DFT results

## dissociation of adsorbed Rh(CH2CHCH2) into Rh* and CH2CHCH2* on Rh(100)
harmonic transition-state theory on r2SCAN+rVV10//rev-vdW-DF2 results
remark: the same calculation in rev-vdW-DF2 missed its lab check on barriers; an earlier saddle may be higher
base-10 logarithm of the forward reaction rate constant in s⁻¹ at 200 °C: 11.0
base-10 logarithm of the forward reaction rate constant in s⁻¹ at 300 °C: 11.3
base-10 logarithm of the forward reaction rate constant in s⁻¹ at 400 °C: 11.5
log10 of the reverse rate coefficient in s⁻¹ per surface site at 300 °C, for unit coverages of the reacting species: 10.0

## MoO2I2* + Al* → MoO2I* + AlI* on Mo(110) (14.3 Al/nm² precoverage), 1.12 nm² cell
harmonic transition-state theory on rev-vdW-DF2 results
remark: this method missed its lab check on clean surfaces' barriers; it may split as it lands; only an estimate, as no saddle converged; may be too fast, as any rise to the separated fragments isn't counted
log10 of the forward reaction rate per site in s⁻¹ at unit coverages and 200 °C: 6.0
log10 of the forward reaction rate per site in s⁻¹ at unit coverages and 300 °C: 7.1
log10 of the forward reaction rate per site in s⁻¹ at unit coverages and 400 °C: 7.9

## the reaction C6H6* → CHCHCHCHCHCH* on Ir(100)
harmonic transition-state theory on optB88-vdW//rev-vdW-DF2 results
remark: the same calculation in rev-vdW-DF2 missed its lab check on barriers
base-10 logarithm of the forward reaction rate constant in s⁻¹ at 200 °C: -3.5
base-10 logarithm of the forward reaction rate constant in s⁻¹ at 300 °C: -0.6
base-10 logarithm of the forward reaction rate constant in s⁻¹ at 400 °C: 1.4
log10 of the reverse rate constant in s⁻¹ at 300 °C: 1.9
log₁₀ of the surface reaction probability per collision from the gas phase at 300 °C: 0.0

## N2O(ads) → N2(ads) + O(ads) on Me-amd-precovered (3.1 nm⁻²) Ru(0001), 1.59 nm² cell, Me-amd: N,N'-dimethylacetamidinate
harmonic transition-state theory on rev-vdW-DF2 results
remark: this method missed its lab check on clean surfaces' barriers; the saddle has no imaginary mode on a rigid slab; the saddle is mainly another motion than the bond's breaking
base-10 logarithm of the forward reaction rate constant in s⁻¹ at 200 °C: 10.5
base-10 logarithm of the forward reaction rate constant in s⁻¹ at 300 °C: 10.9
base-10 logarithm of the forward reaction rate constant in s⁻¹ at 400 °C: 11.2
log10 of the reverse rate coefficient in s⁻¹ per surface site at 300 °C, for unit coverages of the reacting species: -14.0
decadic logarithm of the reactive sticking coefficient at 300 °C in the absence of blocking by the layer: 0.0

## the reaction Ni(tmeda)Cl2* → Ni(tmeda)Cl* + Cl* on Al/Ni-terminated NiAl(110) precovered with 7.3 CH3 per nm², 1.64 nm² cell, tmeda: tetramethylethylenediamine
harmonic transition-state theory on RPBE//rev-vdW-DF2 results
remark: only an estimate, as no saddle converged; may be too fast, as any rise to the separated fragments isn't counted; may be bound too weakly, as this method favours another spin; the reactant is unbound in this method, so this means little
base-10 logarithm of the forward reaction rate constant in s⁻¹ at 200 °C: 10.6
base-10 logarithm of the forward reaction rate constant in s⁻¹ at 300 °C: 11.0
base-10 logarithm of the forward reaction rate constant in s⁻¹ at 400 °C: 11.3

## SiHCl3* dissociation to SiCl3* + H* over Si-precovered, Si-terminated CoSi2(111) (16.1 adatoms/nm²), 1.12 nm² cell
harmonic transition-state theory on rev-vdW-DF2 results
remark: this method missed its lab check on clean surfaces' barriers; may be too fast, as any rise to the separated fragments isn't counted
base-10 logarithm of the forward reaction rate constant in s⁻¹ at 200 °C: 6.6
base-10 logarithm of the forward reaction rate constant in s⁻¹ at 300 °C: 7.6
base-10 logarithm of the forward reaction rate constant in s⁻¹ at 400 °C: 8.3
log₁₀ of the surface reaction probability per collision from the gas phase at 300 °C: -5.5